Q: What does DFT (r2SCAN) give for Cu3Co3Te8 (R-3m)?
A: The mean Bader basin volume (Cu) is 15.7 Å³, the mean Bader basin volume (Co) is 12.0 Å³ and the mean Bader basin volume (Te) is 28.8 Å³.

Task: estimate the r²SCAN+rVV10 result for In3ZrSe6 (P2_1/m).
Answer: mean Bader basin volume (In) 21.1 Å³, mean Bader basin volume (Zr) 13.8 Å³ and mean Bader basin volume (Se) 30.9 Å³

Task: estimate the r²SCAN+rVV10 result for C9H24Ga2N2 (P2/c).
Answer: mean Bader basin volume (N) 8.7 Å³, mean Bader basin volume (H) 6.8 Å³, mean Bader basin volume (Ga) 12.5 Å³ and mean Bader basin volume (C) 10.9 Å³

Q: What does DFT (r2SCAN) give for Y2In5Ge (Pmmm)?
A: The mean Bader basin volume (Y) is 16.9 Å³, the mean Bader basin volume (In) is 26.2 Å³ and the mean Bader basin volume (Ge) is 25.7 Å³.

Q: What does r²SCAN+U give for KCaPu2Br8 (P2/m)?
A: The mean Bader basin volume (K) is 21.5 Å³, the mean Bader basin volume (Ca) is 14.2 Å³, the mean Bader basin volume (Pu) is 23.9 Å³ and the mean Bader basin volume (Br) is 43.2 Å³.

Q: What does DFT (r2SCAN) give for Pd7Ga2Sn (I4/mmm)?
A: The mean Bader basin volume (Pd) is 17.6 Å³, the mean Bader basin volume (Ga) is 11.6 Å³ and the mean Bader basin volume (Sn) is 15.7 Å³.

Q: What does DFT (r2SCAN) give for CrGa2Sb2 (Ibam)?
A: The mean Bader basin volume (Cr) is 12.4 Å³, the mean Bader basin volume (Ga) is 17.6 Å³ and the mean Bader basin volume (Sb) is 28.1 Å³.

Task: estimate the DFT (r2SCAN) result for SrAgGa4 (Cmcm).
Answer: mean Bader basin volume (Sr) 18.4 Å³, mean Bader basin volume (Ag) 21.5 Å³ and mean Bader basin volume (Ga) 20.9 Å³

Q: What does DFT (r2SCAN) give for SrCaPtAu (Amm2)?
A: The mean Bader basin volume (Sr) is 19.2 Å³, the mean Bader basin volume (Ca) is 14.9 Å³, the mean Bader basin volume (Pt) is 35.6 Å³ and the mean Bader basin volume (Au) is 33.7 Å³.

Task: estimate the DFT (r2SCAN) result for BaMg6In2 (P4/mmm).
Answer: mean Bader basin volume (Ba) 30.4 Å³, mean Bader basin volume (Mg) 18.5 Å³ and mean Bader basin volume (In) 49.5 Å³

Q: What does DFT (r2SCAN) give for NpAl3 (Pm-3m)?
A: The mean Bader basin volume (Np) is 23.1 Å³ and the mean Bader basin volume (Al) is 18.2 Å³.

Q: What does DFT (r2SCAN) give for PtCrHfO6 (P4_2nm)?
A: The mean Bader basin volume (Pt) is 12.4 Å³, the mean Bader basin volume (Cr) is 7.0 Å³, the mean Bader basin volume (Hf) is 9.8 Å³ and the mean Bader basin volume (O) is 11.6 Å³.

Task: estimate the r²SCAN+rVV10 result for NdSbTe (P4/nmm).
Answer: mean Bader basin volume (Nd) 20.5 Å³, mean Bader basin volume (Sb) 30.9 Å³ and mean Bader basin volume (Te) 37.6 Å³

Q: What does DFT (r2SCAN) give for NaTl3Nb4O9(PO4)2 (Ama2)?
A: The mean Bader basin volume (Na) is 8.6 Å³, the mean Bader basin volume (Tl) is 29.0 Å³, the mean Bader basin volume (Nb) is 9.1 Å³, the mean Bader basin volume (P) is 2.8 Å³ and the mean Bader basin volume (O) is 14.9 Å³.

Task: estimate the DFT (r2SCAN) result for TiPd4Zn5 (P4/mmm).
Answer: mean Bader basin volume (Ti) 12.3 Å³, mean Bader basin volume (Pd) 16.8 Å³ and mean Bader basin volume (Zn) 12.6 Å³

Q: What does r²SCAN+rVV10 give for ZrBi3 (Cmcm)?
A: The mean Bader basin volume (Zr) is 17.0 Å³ and the mean Bader basin volume (Bi) is 31.4 Å³.